CH$_3$CHI on Rh(111) with 1.9 preadsorbed MeCp ligands per nm², supercell area of 1.57 nm²
functional: r2SCAN+rVV10//rev-vdW-DF2
remark: the same calculation in rev-vdW-DF2 missed its lab check on clean surfaces; an adsorbed state may be short-lived; the slab's lower magnetic state isn't used
formation energy referenced to gas-phase CH$_4$, HI and H$_2$: 1.08 eV